DFT results

hexagonal As2S3 (arsenic trisulfide) [P6_3cm], (11-21) surface plane | r²SCAN+rVV10 | surface energy 0.35 J m-2
tetragonal MgAl3SnN5 [I-4], ion: Cu, by: interstitial, directions: 1 | a learned potential (on structures that it relaxed and DFT didn't) | MLIP migration barrier of interstitial Cu along the lowest-energy path 2.33 eV
LuAlO3 [P21/m] | r2SCAN | cell volume per atom 11.0 Å³ per atom
Cu2Ga2Si3P4Se4 [P-4] | HSE06 | formation energy from the elements -0.44 eV per atom
MgPt2Al2 [P-3m1], (11-20) surface | r2SCAN | surface energy 1.29 J m-2
triclinic ordered Hf0.25Zr0.75O2 [P1] | r2SCAN | bulk modulus B_0 210 GPa
SrLa2O4 [Pnma], (001) surface | r2SCAN | ionisation energy 5.32 eV
trigonal Ge2Se3 [P-31m] | HSE06 | cell volume per atom 32.7 Å³ per atom